Sn3Ge2SiN8 [Pm], (001)-plane biaxial strain: -1% / r²SCAN / lattice constant a 8.283 Å / b lattice parameter 3.184 Å / cell parameter along the c axis 8.481 Å / mass density 5.454 g/cc / average nearest-neighbor distance ⟨dNN⟩ 1.857 Å / shortest center-to-vertex distance in the N coordination polyhedron 1.728 Å
PbSi5C6 [P3m1] / GGA-PBE / lattice constant a 3.195 Å / cell parameter along the c axis 15.88 Å / mass density 4.964 g/cc / average nearest-neighbor distance ⟨dNN⟩ 1.912 Å / shortest center-to-vertex distance in the Pb coordination polyhedron 2.139 Å / first-shell Pb bond distance (max.) 2.315 Å